DFT results

crystal & case & method & remark & result \\
\hline
antipolar orthorhombic (Pbca) HfO2 with Y on 6.25% of the cation sites and compensating vacancies on 1.56% of the O sites & clamped to the polar phase's (111) plane at 0% biaxial strain, in its own lowest orientation, one quasi-random Hf30Y2O63 cell & PBEsol & not checked against measurements & pseudocubic lattice parameter, shortest axis 5.037 Å; intermediate pseudocubic lattice constant 5.068 Å; length of the longest pseudocubic cell edge 5.224 Å \\
polar orthorhombic Hf0.5Zr0.5O2 with Ti substituting for 12.5% of the cations & 0% biaxial strain relative to the polar phase's (001) plane, lowest-energy orientation for this phase, one Hf14Zr14Ti4O64 SQS cell & PBEsol & not checked against measurements & pseudocubic lattice parameter, shortest axis 4.992 Å; intermediate pseudocubic lattice constant 5.029 Å; length of the longest pseudocubic cell edge 5.225 Å \\
polar orthorhombic (Pca21) HfO2 with Al on 6.25% of the cation sites and Ta on 6.25% of the cation sites & clamped to the polar phase's (001) plane at 0% biaxial strain, in its own lowest orientation, one quasi-random Hf28Al2Ta2O64 cell & r2SCAN+rVV10 & not checked against measurements & pseudocubic lattice parameter, shortest axis 4.979 Å; intermediate pseudocubic lattice constant 5.022 Å; length of the longest pseudocubic cell edge 5.233 Å \\
orthorhombic antipolar HfO2 (space group No. 61, Pbca) containing calcium on 6.25% of its cation sites and charge-balancing oxygen vacancies on 3.12% of its O sites & 0% biaxial strain relative to the polar phase's (111) plane, lowest-energy orientation for this phase, one Hf30Ca2O62 SQS cell & PBEsol & not checked against measurements & pseudocubic lattice parameter, shortest axis 5.000 Å; intermediate pseudocubic lattice constant 5.087 Å; length of the longest pseudocubic cell edge 5.238 Å \\
Pbcn-phase HfO2:La, 6.25% cation-site substitution, 1.56% compensating V_O and 1.56% uncompensated V_O on the O sublattice & zero stress, one Hf30La2O62 special quasirandom structure (SQS) & r2SCAN+rVV10 & not checked against measurements & pseudocubic lattice parameter, shortest axis 4.956 Å; intermediate pseudocubic lattice constant 5.213 Å; length of the longest pseudocubic cell edge 5.677 Å \\
tetragonal Hf0.25Zr0.75O2:Si (P42/nmc, Si at 3.12% of cations) & zero stress, one Zr24Hf7SiO64 special quasirandom structure (SQS) & r2SCAN & not checked against measurements & pseudocubic lattice parameter, shortest axis 5.080 Å; intermediate pseudocubic lattice constant 5.083 Å; length of the longest pseudocubic cell edge 5.237 Å \\
antipolar orthorhombic (Pbca) Hf0.25Zr0.75O2 with Sr on 3.12% of the cation sites and compensating vacancies on 1.56% of the O sites & stress-free, one quasi-random Zr24Hf7SrO63 cell & PBEsol & not checked against measurements & pseudocubic lattice parameter, shortest axis 5.021 Å; intermediate pseudocubic lattice constant 5.092 Å; length of the longest pseudocubic cell edge 5.253 Å \\
antipolar orthorhombic Pbca Hf0.5Zr0.5O2 & +3% biaxial strain relative to the polar phase's (101) plane, lowest-energy orientation for this phase, one Hf16Zr16O64 SQS cell & r2SCAN+rVV10 & not checked against measurements & pseudocubic lattice parameter, shortest axis 5.107 Å; intermediate pseudocubic lattice constant 5.153 Å; length of the longest pseudocubic cell edge 5.191 Å \\
polar orthorhombic (Pca21) ZrO2 with uncompensated vacancies on 3.12% of the O sites & clamped to the polar phase's (111) plane at -2% biaxial strain, in its own lowest orientation, Zr32O62 cell & LDA & not checked against measurements & pseudocubic lattice parameter, shortest axis 4.971 Å; intermediate pseudocubic lattice constant 4.981 Å; length of the longest pseudocubic cell edge 5.164 Å \\
P42/nmc tetragonal HfO2 containing 3.12% barium and 3.12% tungsten on the metal sites & zero stress, one Hf30BaWO64 special quasirandom structure (SQS) & LDA & not checked against measurements; the tetragonal cell is distorted, and is tetragonal only on average & pseudocubic lattice parameter, shortest axis 5.050 Å; intermediate pseudocubic lattice constant 5.058 Å; length of the longest pseudocubic cell edge 5.107 Å \\
Ba-doped tetragonal (P42/nmc) Hf0.75Zr0.25O2 with Ba on 6.25% of cation sites and compensating vacancies on 3.12% of O sites & zero stress, one Hf23Zr7Ba2O62 special quasirandom structure (SQS) & r2SCAN+rVV10 & not checked against measurements; the tetragonal cell is distorted, and is tetragonal only on average & pseudocubic lattice parameter, shortest axis 5.106 Å; intermediate pseudocubic lattice constant 5.125 Å; length of the longest pseudocubic cell edge 5.199 Å \\
monoclinic (P21/c) ZrO2 with Ga on 12.5% of the cation sites and compensating vacancies on 3.12% of the O sites & clamped to the polar phase's (111) plane at 0% biaxial strain, in its own lowest orientation, one quasi-random Zr28Ga4O62 cell & PBEsol & not checked against measurements; the monoclinic phase is strongly distorted & pseudocubic lattice parameter, shortest axis 5.072 Å; intermediate pseudocubic lattice constant 5.155 Å; length of the longest pseudocubic cell edge 5.401 Å \\
P21/c monoclinic phase of Hf0.5Zr0.5O2 with Cr dopants at 18.8% of cation sites and charge-neutralizing O vacancies at 4.69% of sites & zero stress, one Hf13Zr13Cr6O61 special quasirandom structure (SQS) & r2SCAN+rVV10 & not checked against measurements & pseudocubic lattice parameter, shortest axis 5.096 Å; intermediate pseudocubic lattice constant 5.100 Å \\
cation–anion co-doped tetragonal Hf0.5Zr0.5O2 (P42/nmc) with La on 6.25% of cation sites and H on 3.12% of anion sites & zero stress, one Hf15Zr15La2O62H2 special quasirandom structure (SQS) & r2SCAN & not checked against measurements & pseudocubic lattice parameter, shortest axis 5.114 Å; intermediate pseudocubic lattice constant 5.129 Å; length of the longest pseudocubic cell edge 5.238 Å \\
P42/nmc HfO2 containing 3.12 cation% Mg, compensating O vacancies on 1.56% and further uncompensated O vacancies on 3.12% of the O sites & zero stress, one Hf31MgO61 special quasirandom structure (SQS) & r2SCAN+rVV10 & not checked against measurements; the tetragonal cell is distorted, and is tetragonal only on average; the atoms moved further after the cell was relaxed, which leaves some stress & pseudocubic lattice parameter, shortest axis 5.045 Å; intermediate pseudocubic lattice constant 5.046 Å; length of the longest pseudocubic cell edge 5.151 Å \\
Pbcn-phase HfO2 with Sn substituting 6.25% of the cations & +2% biaxial strain relative to the polar phase's (111) plane, lowest-energy orientation for this phase, one Hf30Sn2O64 SQS cell & r2SCAN & not checked against measurements & pseudocubic lattice parameter, shortest axis 4.998 Å; intermediate pseudocubic lattice constant 5.192 Å; length of the longest pseudocubic cell edge 5.566 Å \\
m-phase ZrO2 (P21/c) with a tin content of 6.25% of all cations & -2% biaxial strain relative to the polar phase's (111) plane, lowest-energy orientation for this phase, one Zr30Sn2O64 SQS cell & r2SCAN & not checked against measurements; the monoclinic phase is strongly distorted & pseudocubic lattice parameter, shortest axis 5.073 Å; intermediate pseudocubic lattice constant 5.183 Å; length of the longest pseudocubic cell edge 5.389 Å \\
nonpolar orthorhombic Pbcn polymorph of HfO2 at cation fractions of 3.12% La and 3.12% V & zero stress, one Hf30LaVO64 special quasirandom structure (SQS) & LDA & not checked against measurements & pseudocubic lattice parameter, shortest axis 4.918 Å; intermediate pseudocubic lattice constant 5.122 Å; length of the longest pseudocubic cell edge 5.582 Å \\
tetragonal (P42/nmc) Hf0.5Zr0.5O2 with La on 6.25% of the cation sites and Cl on 3.12% of the anion sites & stress-free, one quasi-random Hf15Zr15La2O62Cl2 cell & HSE06 & not checked against measurements; the tetragonal cell is distorted, and is tetragonal only on average & pseudocubic lattice parameter, shortest axis 5.151 Å; intermediate pseudocubic lattice constant 5.194 Å; length of the longest pseudocubic cell edge 5.255 Å \\
HfO2:Mg (Pca2₁, 3.12% cation-site substitution, 1.56% of O sites vacant for charge balance) & +2% biaxial strain relative to the polar phase's (001) plane, lowest-energy orientation for this phase, one Hf31MgO63 SQS cell & r2SCAN+rVV10 & not checked against measurements & pseudocubic lattice parameter, shortest axis 4.961 Å; intermediate pseudocubic lattice constant 5.116 Å; length of the longest pseudocubic cell edge 5.327 Å \\
m-phase HfO2 (P21/c), Sr dopant at 3.12% of cation sites, O vacancies at 1.56% (charge-compensating) and 3.12% (uncompensated) of O sites & zero stress, one Hf31SrO61 special quasirandom structure (SQS) & r2SCAN+rVV10 & not checked against measurements & pseudocubic lattice parameter, shortest axis 5.089 Å; intermediate pseudocubic lattice constant 5.193 Å; length of the longest pseudocubic cell edge 5.249 Å \\
Al/Mo co-substituted HfO2 (monoclinic, P21/c) with cation fractions of 12.5% and 6.25%, respectively & zero stress, one Hf26Al4Mo2O64 special quasirandom structure (SQS) & PBEsol & not checked against measurements & pseudocubic lattice parameter, shortest axis 5.052 Å; intermediate pseudocubic lattice constant 5.092 Å; length of the longest pseudocubic cell edge 5.283 Å \\
tetragonal (P42/nmc) Hf0.25Zr0.75O2 with Sr on 6.25% of the cation sites and compensating vacancies on 3.12% of the O sites & stress-free, one quasi-random Zr23Hf7Sr2O62 cell & HSE06 & not checked against measurements; the tetragonal cell is distorted, and is tetragonal only on average; nearer to cubic than to tetragonal & pseudocubic lattice parameter, shortest axis 5.124 Å; intermediate pseudocubic lattice constant 5.135 Å; length of the longest pseudocubic cell edge 5.153 Å \\
monoclinic (P21/c) ZrO2 with Mg on 6.25% of the cation sites and Nb on 12.5% of the cation sites & stress-free, one quasi-random Zr26Nb4Mg2O64 cell & LDA & not checked against measurements & pseudocubic lattice parameter, shortest axis 5.051 Å; intermediate pseudocubic lattice constant 5.153 Å; length of the longest pseudocubic cell edge 5.214 Å \\
yttrium and vanadium co-doped ZrO2, antipolar orthorhombic phase (Pbca), at 9.38% and 9.38% of cation sites, respectively & zero stress, one Zr26Y3V3O64 special quasirandom structure (SQS) & r2SCAN+rVV10 & not checked against measurements & pseudocubic lattice parameter, shortest axis 5.021 Å; intermediate pseudocubic lattice constant 5.083 Å; length of the longest pseudocubic cell edge 5.249 Å \\
scandium and vanadium co-doped HfO2, antipolar orthorhombic phase (Pbca), at 3.12% and 3.12% of cation sites, respectively & zero stress, one Hf30ScVO64 special quasirandom structure (SQS) & LDA & not checked against measurements & pseudocubic lattice parameter, shortest axis 4.935 Å; intermediate pseudocubic lattice constant 4.992 Å; length of the longest pseudocubic cell edge 5.165 Å \\
polar orthorhombic (Pca21) Hf0.5Zr0.5O2 with Zn on 3.12% of the cation sites and compensating vacancies on 1.56% of the O sites & clamped to the polar phase's (111) plane at 0% biaxial strain, in its own lowest orientation, one quasi-random Zr16Hf15ZnO63 cell & LDA & not checked against measurements & pseudocubic lattice parameter, shortest axis 5.000 Å; intermediate pseudocubic lattice constant 5.024 Å; length of the longest pseudocubic cell edge 5.195 Å \\
tetragonal (P42/nmc) ZrO2 with La on 6.25% of the cation sites and Cl on 3.12% of the anion sites & stress-free, one quasi-random Zr30La2O62Cl2 cell & HSE06 & not checked against measurements; the tetragonal cell is distorted, and is tetragonal only on average & pseudocubic lattice parameter, shortest axis 5.154 Å; intermediate pseudocubic lattice constant 5.201 Å; length of the longest pseudocubic cell edge 5.276 Å \\
Ge/Ti co-substituted ZrO2 (monoclinic, P21/c) with cation fractions of 6.25% and 6.25%, respectively & zero stress, one Zr28Ge2Ti2O64 special quasirandom structure (SQS) & PBEsol & not checked against measurements & pseudocubic lattice parameter, shortest axis 5.092 Å; intermediate pseudocubic lattice constant 5.143 Å; length of the longest pseudocubic cell edge 5.308 Å \\
orthorhombic antipolar Hf0.5Zr0.5O2 (space group No. 61, Pbca) containing calcium on 6.25% of its cation sites and charge-balancing oxygen vacancies on 3.12% of its O sites & -2% biaxial strain relative to the polar phase's (111) plane, lowest-energy orientation for this phase, one Hf15Zr15Ca2O62 SQS cell & r2SCAN+rVV10 & not checked against measurements & pseudocubic lattice parameter, shortest axis 4.997 Å; intermediate pseudocubic lattice constant 5.083 Å; length of the longest pseudocubic cell edge 5.221 Å \\
non-polar orthorhombic (Pbcn) HfO2 with N on 3.12% of the anion sites and H on 3.12% of the anion sites & stress-free, Hf32O60N2H2 cell & PBEsol & not checked against measurements & pseudocubic lattice parameter, shortest axis 4.917 Å; intermediate pseudocubic lattice constant 5.200 Å; length of the longest pseudocubic cell edge 5.705 Å \\
tetragonal (P42/nmc) Hf0.5Zr0.5O2 with Y on 3.12% of the cation sites and P on 3.12% of the cation sites & stress-free, one quasi-random Hf15Zr15YPO64 cell & r2SCAN & not checked against measurements & pseudocubic lattice parameter, shortest axis 5.085 Å; intermediate pseudocubic lattice constant 5.086 Å; length of the longest pseudocubic cell edge 5.216 Å \\